DFT results

At the DFT (PBEsol) level, the (010) surface of CsRbPb2Bi2 in Imm2 (14.0 Å film) shows a VBM depth below vacuum of 3.56 eV.
At the DFT (PBEsol) level, the (11-20) surface of Ti2Ir3Sn2 in R3m (6.6 Å slab) shows a D(E) averaged from about 0.2 eV below to about 0.2 eV above E_F of 0.566 states/eV per atom.
According to DFT (r2SCAN), the (10-10) surface of Sc4Rh2AuCu in R-3m (5.3 Å film) has a D(E) averaged from about 0.2 eV below to about 0.2 eV above E_F of 0.790 states/eV per atom.
According to DFT (PBEsol), an Y_La center in La3HfSb5 in P6_3/mcm (1/12 substitution) has a D(E) averaged from about 0.4 eV below to about 0.4 eV above E_F of 0.315 states/eV per atom.
At the MACE-MPA-0 (machine-learned potential) level, ordered Ta1.25Nb0.75MnIn in I4mm shows an average volume per atom of 17.1 Å3/atom.
At the hybrid DFT (HSE06) level, a neutral V_Ir center (next to 4 Ir and 6 Zn) in SrIr5Zn7 in C2 (supercell size: 26 atoms, reference: pure elements) (remark: doubtful: it includes the strain energy of another functional's geometry) shows a defect formation enthalpy ΔH_f of 1.37 eV.
At the rev-vdW-DF2 level, a Co_C center (site 1 of 2) in 2H graphite (C) (2.08% Co-doped) (remark: doubtful: the moment doesn't fit the electron count, so bands are partly filled on this k-mesh) shows a reflectance (589 nm) of 31.35 %, a n(589 nm) of 2.763, an extinction coefficient at 589 nm of 1.392, a n(193 nm) of 0.768 and an extinction coefficient at 193 nm of 0.683.
According to DFT (r2SCAN), a Zr_Hf center in Y2HfN3 in P-3m1 (1/4 substitution) has a D(E) averaged from about 0.4 eV below to about 0.4 eV above E_F of 0.183 states/eV per atom.